compound  space group  functional  wavenumber of the lowest-lying optical phonon at the Brillouin zone centre (negative if imaginary) [cm^-1]
Cd3SnS2Se2  Pmm2  MACE-MPA-0 (machine-learned potential)  -45.56